Simulation summary

- PtCuPS2 (space group No. 36): TASK calculated band gap 0.32 eV
- CaCdGe (space group No. 129): r2SCAN+D3(BJ)-ATM volume 23.3 Å³/atom
- Pb3SnSTe3 (space group R3m), +2% uniaxial strain along [0001]: AM05 volume 31.2 Å³/atom
- SrHOBr (space group No. 186): PBEsol bulk modulus 37 GPa